Calculated properties

Calculations on tetragonal CaNi2Ge2 [I4/mmm, no. 139] (r2SCAN-optimized geometry) with HSE06 + Boltzmann transport with a constant mean free path (remark: the same calculation in r2SCAN missed its lab check) yield an effective carrier density derived from the magnitude of the averaged Hall coefficient at 295 K of 13.6 ×10²² cm⁻³ and a Hall mobility at 295 K normalized to a 1 nm mean free path of 0.473 cm²/Vs.

With r²SCAN + Boltzmann transport with a constant mean free path, we obtain for cubic Ni2ZrSn [Fm-3m, no. 225] (r2SCAN-optimized geometry) (remark: this method missed its lab check) an effective carrier density derived from the magnitude of the averaged Hall coefficient at 295 K of 1.91 ×10²² cm⁻³ and a Hall mobility at 295 K normalized to a 1 nm mean free path of 2.39 cm²/Vs.

Calculations on cubic YMgCu4 [F-43m, no. 216] (r2SCAN-optimized geometry) with PBEsol + Boltzmann transport with a constant mean free path (remark: the same calculation in r2SCAN missed its lab check) yield an effective carrier density derived from the magnitude of the averaged Hall coefficient at 295 K of 7.20 ×10²² cm⁻³ and a Hall mobility at 295 K normalized to a 1 nm mean free path of 0.669 cm²/Vs.

With LAK + Boltzmann transport with a constant mean free path, we obtain for tetragonal Mg2Ir5GaB2 [P4/mbm, no. 127] (r2SCAN-optimized geometry) (remark: the same calculation in r2SCAN missed its lab check) an effective carrier density derived from the magnitude of the averaged Hall coefficient at 295 K of 2.06 ×10²² cm⁻³ and a Hall mobility at 295 K normalized to a 1 nm mean free path of 1.78 cm²/Vs.

Calculations on hexagonal ZrIr3B4 [P63/m, no. 176] (r2SCAN-optimized geometry) with r²SCAN + SOC + Boltzmann transport with a constant mean free path (remark: the same calculation in r2SCAN missed its lab check; so anisotropic that a polycrystal's value can lie far from the mean) yield an effective carrier density derived from the magnitude of the averaged Hall coefficient at 295 K of 1.64 ×10²² cm⁻³ and a Hall mobility at 295 K normalized to a 1 nm mean free path of 1.89 cm²/Vs.

With LAK + Boltzmann transport with a constant mean free path, we obtain for tetragonal CsCu4S3 [P4/mmm, no. 123] (r2SCAN-optimized geometry) (remark: the same calculation in r2SCAN missed its lab check; so anisotropic that a polycrystal's value can lie far from the mean) an effective carrier density derived from the magnitude of the averaged Hall coefficient at 295 K of 1.14 ×10²² cm⁻³ and a Hall mobility at 295 K normalized to a 1 nm mean free path of 1.76 cm²/Vs.

Calculations on hexagonal HfBe5 [P6/mmm, no. 191] (r2SCAN-optimized geometry) with PBEsol + Boltzmann transport with a constant mean free path (remark: the same calculation in r2SCAN missed its lab check) yield an effective carrier density derived from the magnitude of the averaged Hall coefficient at 295 K of 1.03 ×10²² cm⁻³ and a Hall mobility at 295 K normalized to a 1 nm mean free path of 3.27 cm²/Vs.

Calculations on tetragonal LaCoSi3 [I4mm, no. 107] (r2SCAN-optimized geometry) with r²SCAN + Boltzmann transport with a constant mean free path (remark: this method missed its lab check; the bands' parts of the mean Hall coefficient nearly cancel, so unequal scattering could change even its sign) yield an effective carrier density derived from the magnitude of the averaged Hall coefficient at 295 K of 8.22 ×10²² cm⁻³ and a Hall mobility at 295 K normalized to a 1 nm mean free path of 0.426 cm²/Vs.

With HSE06 + Boltzmann transport with a constant mean free path, we obtain for orthorhombic MoP2 [Cmc21, no. 36] (geometry optimized at the r²SCAN level, axis convention a < c < b) (remark: the same calculation in r2SCAN missed its lab check; so anisotropic that a polycrystal's value can lie far from the mean) an effective carrier density derived from the magnitude of the averaged Hall coefficient at 295 K of 0.412 ×10²² cm⁻³ and a Hall mobility at 295 K normalized to a 1 nm mean free path of 2.23 cm²/Vs.

With LAK + Boltzmann transport with a constant mean free path, we obtain for SnP [I4mm] (r2SCAN structure) (remark: the same calculation in r2SCAN missed its lab check; so anisotropic that a polycrystal's value can lie far from the mean) an effective carrier density derived from the magnitude of the averaged Hall coefficient at 295 K of 2.19 ×10²² cm⁻³ and a Hall mobility at 295 K normalized to a 1 nm mean free path of 2.23 cm²/Vs.

With r²SCAN + SOC + Boltzmann transport with a constant mean free path, we obtain for MgGa [I41/a] (r2SCAN structure) (remark: the same calculation in r2SCAN missed its lab check) an effective carrier density derived from the magnitude of the averaged Hall coefficient at 295 K of 3.50 ×10²² cm⁻³ and a Hall mobility at 295 K normalized to a 1 nm mean free path of 1.07 cm²/Vs.

Calculations on hexagonal BaPtSb [P-6m2, no. 187] (r2SCAN-optimized geometry) with r²SCAN + Boltzmann transport with a constant mean free path (remark: this method missed its lab check; without dispersion, so weakly bound layers or chains may lie too far apart; so anisotropic that a polycrystal's value can lie far from the mean) yield an effective carrier density derived from the magnitude of the averaged Hall coefficient at 295 K of 0.923 ×10²² cm⁻³ and a Hall mobility at 295 K normalized to a 1 nm mean free path of 3.71 cm²/Vs.